First-principles data

Zr4Zn3Al in P4/mmm, neutral Zn vacancy (site 1 of 2), 32-atom cell / HISS / D(E) averaged from about 0.4 eV below to about 0.4 eV above E_F: 0.553 states/eV per atom